{"compound": "alpha-cristobalite SiO2 (101) surface carrying 4.9 × 10¹⁴ single silanols/cm²", "system": "band of the Si-O stretch of O bonded to Hf and Si (mixed with the Hf-O stretch of O bonded to Hf and Si; one mode per cell) at the reacting site before the step O-HfI3* + NH3 → O-HfI2(NH2)* + HI (earlier: HfI4 binds at O-H and loses I as HI), cell area 1.6 nm²", "method": "PBEsol", "remark": "not checked against measurements", "integrated IR absorption intensity per cell, polarised along the surface normal [km/mol]": 400}